First-principles data

At the r2SCAN meta-GGA level, Pd3Ag (Cmmm, No. 65) shows a calculated density of 11.48 g/cm³, a formation energy ΔEcp relative to the most competing phases of 5 meV per atom, a cohesive energy per atom of 3.83 eV/atom and a DOS at the Fermi level of 0.98 per eV per atom.
According to r²SCAN+rVV10, Mn3Fe (Pmmm, No. 47) has a calculated density of 7.04 g/cm³, a formation energy ΔEcp relative to the most competing phases of 36 meV per atom, a cohesive energy per atom of 3.79 eV/atom and a DOS at the Fermi level of 0.61 per eV per atom.
According to r2SCAN meta-GGA, LaMg4Cu (P-62m, No. 189) has a calculated density of 3.58 g/cm³, a formation energy ΔEcp relative to the most competing phases of 11 meV per atom, a cohesive energy per atom of 2.57 eV/atom and a DOS at the Fermi level of 0.63 per eV per atom.
At the r2SCAN meta-GGA level, Ta4C2N (R-3m, No. 166) shows a calculated density of 14.80 g/cm³, a formation energy ΔEcp relative to the most competing phases of 79 meV per atom, a cohesive energy per atom of 8.22 eV/atom and a DOS at the Fermi level of 0.29 per eV per atom.
According to r2SCAN meta-GGA, CuAs3 (Pmmn, No. 59) has a calculated density of 5.54 g/cm³, a cohesive energy per atom of 3.13 eV/atom and a DOS at the Fermi level of 0.186 per eV per atom.
At the r2SCAN meta-GGA level, Sr3RhN3 (P63/m, No. 176) shows a calculated density of 5.01 g/cm³, a formation energy ΔEcp relative to the most competing phases of 59 meV per atom, a cohesive energy per atom of 4.21 eV/atom and a DOS at the Fermi level of 0.45 per eV per atom.
According to rev-vdW-DF2, SrBi2Te4 (R-3m, No. 166) has a calculated density of 6.76 g/cm³ and a formation energy ΔEcp relative to the most competing phases of 37 meV per atom.
According to r2SCAN meta-GGA, inverse Heusler Fe2CoSi (F-43m) has a calculated density of 7.65 g/cm³, a formation energy ΔEcp relative to the most competing phases of 13 meV per atom, a cohesive energy per atom of 5.00 eV/atom and a DOS at the Fermi level of 0.56 per eV per atom.
At the r2SCAN meta-GGA level, Li4Sr2MgSi2N6 (C2/m, No. 12) shows a calculated density of 3.47 g/cm³, a formation energy ΔEcp relative to the most competing phases of 44 meV per atom and a cohesive energy per atom of 4.34 eV/atom.
At the rev-vdW-DF2 level, La4ZnTe3 (Cmmm) shows a calculated density of 6.37 g/cm³, a formation energy ΔEcp relative to the most competing phases of 42 meV per atom and a DOS at the Fermi level of 0.63 per eV per atom.
At the r²SCAN+U level, NiAsO4 (I41md, No. 109) shows a calculated density of 5.85 g/cm³ and a formation energy ΔEcp relative to the most competing phases of 104 meV per atom.
At the r²SCAN+rVV10 level, germanium diselenide (GeSe2) (R-3m, No. 166) shows a calculated density of 5.57 g/cm³, a formation energy ΔEcp relative to the most competing phases of 129 meV per atom and a cohesive energy per atom of 3.33 eV/atom. Experimentally, GeSe2 (orthorhombic) has a density of 4.345 g/cm³. Experimentally, GeSe2 (phase not stated) has a cohesive energy of 3.14 eV per atom (heats of formation).
According to r²SCAN+rVV10, ZnBe3Te4 (P-43m) has a calculated density of 5.26 g/cm³, a formation energy ΔEcp relative to the most competing phases of 17 meV per atom and a cohesive energy per atom of 3.38 eV/atom.
According to r2SCAN meta-GGA, La3In7 (Cmmm, No. 65) has a calculated density of 7.31 g/cm³, a formation energy ΔEcp relative to the most competing phases of 55 meV per atom, a cohesive energy per atom of 3.45 eV/atom and a DOS at the Fermi level of 0.57 per eV per atom.
At the vdW-DF-cx level, ThBiSb (P4/nmm, No. 129) shows a calculated density of 10.35 g/cm³, a formation energy ΔEcp relative to the most competing phases of -11 meV per atom and a DOS at the Fermi level of 0.37 per eV per atom.
At the r2SCAN meta-GGA level, orthorhombic magnesium germanium nitride shows a calculated density of 4.41 g/cm³, a formation energy ΔEcp relative to the most competing phases of -257 meV per atom and a cohesive energy per atom of 4.51 eV/atom. Experiment gives MgGeN2 (Pna21) a density of 4.41 g/cm³ (X-ray density, X-ray powder diffraction).
At the r²SCAN+rVV10 level, LaMnC (P4/nmm, No. 129) shows a calculated density of 6.54 g/cm³, a formation energy ΔEcp relative to the most competing phases of 52 meV per atom, a cohesive energy per atom of 5.31 eV/atom and a DOS at the Fermi level of 0.65 per eV per atom.
At the r²SCAN+rVV10 level, CsLa2AgS4 (Cmcm, No. 63) shows a calculated density of 4.78 g/cm³, a formation energy ΔEcp relative to the most competing phases of -6 meV per atom and a cohesive energy per atom of 5.02 eV/atom.
At the r²SCAN+rVV10 level, double perovskite LiSr2ReO6 (I4/m, No. 87) shows a calculated density of 6.43 g/cm³, a formation energy ΔEcp relative to the most competing phases of -34 meV per atom and a cohesive energy per atom of 5.69 eV/atom.
At the optB86b-vdW level, Sn3Te4 (R-3m, No. 166) shows a calculated density of 6.43 g/cm³, a formation energy ΔEcp relative to the most competing phases of 23 meV per atom and a DOS at the Fermi level of 0.55 per eV per atom.
According to r2SCAN meta-GGA, Ca2Mg(BO3)2 (C2/m, No. 12) has a calculated density of 3.24 g/cm³, a formation energy ΔEcp relative to the most competing phases of 7 meV per atom and a cohesive energy per atom of 6.26 eV/atom.
According to r2SCAN meta-GGA, Mg4SiS6 (Cc, No. 9) has a calculated density of 2.22 g/cm³, a formation energy ΔEcp relative to the most competing phases of 44 meV per atom and a cohesive energy per atom of 4.07 eV/atom.
At the r2SCAN meta-GGA level, Ta2Nb5Mo4 (C2/m, No. 12) shows a calculated density of 10.74 g/cm³, a formation energy ΔEcp relative to the most competing phases of 0 meV per atom, a cohesive energy per atom of 6.55 eV/atom and a DOS at the Fermi level of 0.79 per eV per atom.
At the r²SCAN+rVV10 level, CsGaS2-mC16 shows a calculated density of 3.67 g/cm³, a formation energy ΔEcp relative to the most competing phases of 26 meV per atom and a cohesive energy per atom of 3.75 eV/atom.
At the r2SCAN meta-GGA level, ThTl3 (Pm-3m, No. 221) shows a calculated density of 12.65 g/cm³, a formation energy ΔEcp relative to the most competing phases of -59 meV per atom, a cohesive energy per atom of 3.28 eV/atom and a DOS at the Fermi level of 0.65 per eV per atom. In experiments on it, the density is 13.11 g/cm³ (L12, 298 K, X-ray powder diffraction).
According to r2SCAN meta-GGA, Zr3Co8Cu (R3m, No. 160) has a calculated density of 8.38 g/cm³, a formation energy ΔEcp relative to the most competing phases of 48 meV per atom, a cohesive energy per atom of 5.04 eV/atom and a DOS at the Fermi level of 0.97 per eV per atom.
According to r2SCAN meta-GGA, ScTi4N6 (C2/m, No. 12) has a calculated density of 4.63 g/cm³, a formation energy ΔEcp relative to the most competing phases of 64 meV per atom, a cohesive energy per atom of 6.46 eV/atom and a DOS at the Fermi level of 0.21 per eV per atom.
At the r2SCAN meta-GGA level, Mn6Co5Ge (Pmmm) shows a calculated density of 8.06 g/cm³, a formation energy ΔEcp relative to the most competing phases of 46 meV per atom, a cohesive energy per atom of 4.10 eV/atom and a DOS at the Fermi level of 0.33 per eV per atom.
According to r²SCAN+rVV10, CdSnSbP (Cc) has a calculated density of 5.42 g/cm³, a formation energy ΔEcp relative to the most competing phases of 20 meV per atom and a cohesive energy per atom of 2.87 eV/atom.
According to DFT (PBEsol), Cr2Ru (I4/mmm, No. 139) has a calculated density of 9.45 g/cm³, a formation energy ΔEcp relative to the most competing phases of 124 meV per atom and a DOS at the Fermi level of 1.29 per eV per atom.
At the r2SCAN meta-GGA level, TaIr (Pmma, No. 51) shows a calculated density of 19.55 g/cm³, a formation energy ΔEcp relative to the most competing phases of 10 meV per atom, a cohesive energy per atom of 8.18 eV/atom and a DOS at the Fermi level of 0.71 per eV per atom.
According to r²SCAN+rVV10, Ti8Nb (I4/mmm, No. 139) has a calculated density of 5.08 g/cm³, a formation energy ΔEcp relative to the most competing phases of 96 meV per atom, a cohesive energy per atom of 5.03 eV/atom and a DOS at the Fermi level of 1.49 per eV per atom.